Simulation summary

dicalcium cuprate (space group #71), +1% (100) biaxial strain
functional: r²SCAN
maximum first-shell bond length around calcium: 2.506 angstrom
strain component in the direction normal to (100): -0.440 %

calcium dioxide (space group #33), -2% (001) biaxial strain
functional: r²SCAN
maximum first-shell bond length around calcium: 2.461 angstrom
strain component in the direction normal to (001): 1.935 %

Ca4PCl5 (space group #12), +1% uniaxial strain parallel to [100]
functional: r²SCAN
maximum first-shell bond length around calcium: 2.905 angstrom
mean transverse strain ε_trans: -0.179 %

CaMo2O5 (space group #11), -1.5% (100) biaxial strain
functional: r²SCAN
maximum first-shell bond length around calcium: 2.396 angstrom
strain component in the direction normal to (100): 1.537 %

CaFeOS (space group #4), -1.2% (100) biaxial strain
functional: HSE06
maximum first-shell bond length around calcium: 2.305 angstrom

SrCaPt2Ga (space group Imm2), -1% biaxial strain in the (010) plane
functional: r²SCAN
maximum first-shell bond length around calcium: 3.701 angstrom
strain component in the direction normal to (010): 0.676 %

CaMg5Se6 (space group #12), -0.5% (100) biaxial strain
functional: r²SCAN
maximum first-shell bond length around calcium: 2.875 angstrom
strain component in the direction normal to (100): 0.284 %

CaZnP (space group #12), +1% uniaxial strain parallel to [010]
functional: HSE06
maximum first-shell bond length around calcium: 3.255 angstrom
mean transverse strain ε_trans: -0.272 %

Ca2ZrSnN4 (space group #10), pressurized to 2 GPa
functional: HSE06
maximum first-shell bond length around calcium: 2.486 angstrom
(V − V_0)/V_0: -1.170 %

KCaI2Br (space group #1)
functional: r²SCAN
maximum first-shell bond length around calcium: 3.203 angstrom

Cs2BaCaZnSe4 (space group #8), +2% (010) biaxial strain
functional: r²SCAN
maximum first-shell bond length around calcium: 2.800 angstrom
strain component in the direction normal to (010): -1.130 %